| formula | symmetry | case | theory | result |
|---|---|---|---|---|
| Ca2YC6 | C2/m | - | r²SCAN | bulk modulus K 79 GPa |
| CuZnS₂ | R3m, #160 | - | r²SCAN, from the optical spectrum | plasma frequency of the conduction electrons 2.22 eV |
| Os₄Al₇Ge | P4mm, #99 | - | r²SCAN | bulk modulus K 204 GPa |
| NbReS₄ | Pmma, #51 | temperature: 300 | HSE06+D3 | largest principal value of the lattice thermal conductivity tensor at 300 K (HSE06, phonon BTE) 106.08 W m⁻¹ K⁻¹; average lattice thermal conductivity without isotope scattering at 300 K from the Boltzmann transport equation using HSE06 65.75 W m⁻¹ K⁻¹; fractional four-phonon scattering rate Γ_4/Γ_tot of heat-carrying phonons at 300 K from the HSE06 Boltzmann transport equation (BTE) 2.9 %; thermal-conductivity-weighted median phonon mean free path at 300 K from HSE06 BTE calculations 180.4 nm; BTE-calculated a-axis lattice thermal conductivity κ_L at T = 300 K at the HSE06 level 7.16 W m⁻¹ K⁻¹; κ_ph,b (300 K, HSE06 BTE) 106.08 W m⁻¹ K⁻¹ |
| NiPtO3 | Pna21 | (010) surface | r²SCAN+U | IP 6.56 eV |
| Al₃VO₇ | R3m, #160 | - | r²SCAN | ΔH_f -3.00 eV atom⁻¹ |
| MgCu₄As₂ | P4₂/mnm, #136 | - | r²SCAN | volume 14.8 Å3/atom |
| wurtzite-derived Zn₃MoN₄ | - | - | HSE | calculated band gap 3.29 eV |
| RhIrS₃ (0001) surface | R3̄, #148 | - | r²SCAN+rVV10 | γ_surf 1.38 J/m2 |
| NaCaLa₂Rh₄O₁₂ | Pm, #6 | - | r²SCAN | bulk modulus K 185 GPa |
| Sc₃Pt₈Al₁₉ | P6₃/mmc, #194 | element: Sc | a learned potential, harmonic, on a structure that the potential relaxed and DFT didn't | minimum optical mode frequency at Γ from a machine-learning force field (MLFF, imaginary modes negative) 56 cm-1; ω_max(Γ) (MLIP, no LO-TO splitting) 409 cm-1; MLIP-predicted frequency of the softest cell-doubling mode (negative for an unstable mode) 30 cm-1; largest imaginary phonon frequency from a machine-learning potential (given as negative, 0 if none) 0 cm-1; upper limit of the phonon spectrum predicted by an ML potential 411 cm-1; first moment of the normalised phonon DOS from a machine-learned potential 227 cm-1 |
| OsBeSi | Fdd2 | - | MPB, on r²SCAN with the gap of HSE06 | minimum waveguide pitch (two guides, λ = 1550 nm) 786 nm |
| ZrSnN2 | R-3m | - | HSE | calculated band gap 0.34 eV |
| cubic antiperovskite Ni₃ZnN | - | - | r²SCAN | magnetic moment 0.00 Bohr magnetons per atom |
| ZrCu6Ga6 | Immm | (103) surface | r²SCAN | γ_surf 1.47 J/m2 |
| CaYSe₂ | P4/mmm, #123 | start: r²SCAN | G0W0@r²SCAN | quasiparticle residue Z_F at the Fermi surface in G₀W₀ starting from r2SCAN 0.68; band narrowing at E_F from r2SCAN to G0W0 -2 %; width of the occupied bands in r²SCAN-based single-shot GW 1.60 eV |
| Bi₃Co₂NbO₉ | P2₁/c, #14 | - | r²SCAN+U | bulk modulus K 122 GPa |
| Ta3Re2B2 | Cmmm | - | r²SCAN | magnetic moment 0.00 Bohr magnetons per atom |
| YGe2 | Cmcm | - | r²SCAN | average interband ε_2 from 800 to 2500 nm 26.8; volume-normalized absorption cross-section of a small spherical particle in water, averaged over λ = 700–1350 nm 5.9 μm² per μm³; volume-normalized absorption cross-section of a small spherical particle in water, averaged over λ = 400–700 nm 18.4 μm² per μm³ |
| TaVO₄ | I4₁md, #109 | - | r²SCAN+U | density 7.38 g/cm^3; E_hull (compound itself excluded from the hull) -46 meV atom⁻¹ |
| Fe4NiPt | P3m1 | - | r²SCAN | volume 12.6 Å3/atom |
| Zn₄Sn₃TaN₈ | Cm, #8 | wavelength: 633, thickness: 10 | r²SCAN, from the optical spectrum | plasma frequency of the conduction electrons 2.12 eV |
| Ta₃CN | R3m, #160 | gap: HSE06, wavelength: 193, period: 100, width: 30, height: 150 | Meep, on PBEsol | WGP ER (λ = 193 nm) 26.4 dB; transmittance of the wire-grid polariser at a wavelength of 193 nm 29 % |
| Ba₃Ag₄Ga₄ | Immm, #71 | - | r²SCAN | density 6.33 g/cm^3; E_hull (compound itself excluded from the hull) 89 meV atom⁻¹; cohesive energy per atom 2.94 eV atom⁻¹; electronic density of states at the Fermi level N(E_F) 0.65 per eV per atom |